K atom dissolved interstitially in amorphous HfO<sub>2</sub>, E<sub>F</sub> = E<sub>CBM</sub> − E<sub>g</sub>/2 | PBEsol on r2SCAN geometries (remark: not checked against measurements; a learned potential made the glass; this method may prefer other sites) | ground-state charge state 1 e
an S vacancy with added N near the interface of amorphous Al2O3 on monolayer MoS2, 1.5 Å into the monolayer MoS2 from interface 1 | HSE06+D3(BJ) (remark: one site in one model; this method missed its lab check) | CTL (+1/0) referenced to the VBM of single-layer MoS<sub>2</sub> 0.23 eV | CTL (0/-1) referenced to the VBM of single-layer MoS<sub>2</sub> 0.87 eV